Computed values

At the rev-vdW-DF2 level, *TaCl5 + *SiI3 → *TaCl4 + *SiClI3 on Si-terminated TaSi2(10-12) (remark: further bonds break past the saddle) shows a length of the breaking Ta-Cl bond in the transition state of 3.14 angstrom, a Cl–Si distance in the transition state, forming bond of 2.64 angstrom, an abs(ν_imag) at the TS, rigid slab of 147 cm⁻¹, a q_Bader(ads) at the TS of -1.39 e and a ZPVE correction to the forward barrier height of -0.01 eV.